PBEsol ΔSCF on r2SCAN+rVV10 geometries run on hydroxylated alpha-phase Al2O3 (0001) with 15.3 × 10¹⁴ bridging OH groups per cm², Ru atom (in C5H5Ru; bonded to 5 C, and to 3 O of the surface) of the adsorbed product of the step O-H* + RuCp2 → O-Ru(C5H5)* + CpH, areal coverage of 0.73 per square nanometer (remark: not checked against measurements; the product may have lower forms; less sure for a transition metal in a compound) finished: core-level Ru 3d5/2 binding-energy shift (relative to Ru bonded to 10 C in gaseous RuCp2) = -1.05 eV